At the r²SCAN level, RuPd2O6 (space group P42/mnm, #136) shows a mean spins with what they induce (Ru) of 1.92 μB.